First-principles data

When In2Te3 (cubic, F-43m) is measured, the formation enthalpy is -191 kJ/mol, or -0.396 eV/atom. According to r2SCAN, In2Te3 in Cc has a formation energy of -0.5 eV/atom.